Calculations on a copper interstitial defect in silicon carbodiimide nitride (Aea2) with DD-RSH-CAM yield a d_NN(Cu–N) at q = -5 of 2.19 Å.